| crystal | symmetry | case | theory | remark | result |
|---|---|---|---|---|---|
| ZnGeN₂ | R3m, #160 | point defect Vac_Ge×, calculated in a cell of 28 atoms | LAK | doubtful | net spin moment of the cell 2.071 μB |
| UWC₂ | Pnma, #62 | (001) facet, 16.5 Å thin film | LDA+SOC | - | computed band gap 0.0 eV |
| Cs₂KIrH₆ | Fm-3m, #225 | (110) facet, 6.2 Å thin film | r2SCAN meta-GGA | - | surface energy 0.3 J/m² |
| Ti₂W | P2₁/m, #11 | (010) facet, 6.7 Å thin film | HSE06 hybrid DFT | - | work function 4.5 eV |